Ba2ZnN2 (001) (I4/mmm) deposited on thorium oxytelluride (001) (P4/nmm) by r2SCAN+rVV10 with HSE06 band edges => valence band discontinuity ΔEv (positive if higher in Ba2ZnN2) 0.44 eV, conduction band discontinuity ΔEc (positive if higher in Ba2ZnN2) 1.08 eV